Simulation summary

crystal	symmetry	method	remark	highest Γ-point phonon frequency [cm-1]
SrGe₂S₃	P3̄m1	PET-OMat-S (machine-learned potential)	without LO-TO splitting	256